First-principles data

Task: estimate the LDA result for the (1 1 0) surface of Ca3Mg2Al (space group P4/mmm) (5.4 Å thick layer).
Answer: calculated bandgap energy 0.00 eV

Task: estimate the HSE result for the (1 0 0) surface of MnNi5 (space group Cmmm) (5.2 Å thick layer).
Answer: calculated bandgap energy 0.00 eV

Task: estimate the r2SCAN+D3(BJ)-ATM result for the (0 1 0) surface of yttrium zirconate (space group C2/m) (14.1 Å thick layer).
Answer: calculated bandgap energy 4.25 eV

Task: estimate the PBE0 result for Pt2Sn2MoWS12 (space group C2).
Answer: calculated bandgap energy 1.13 eV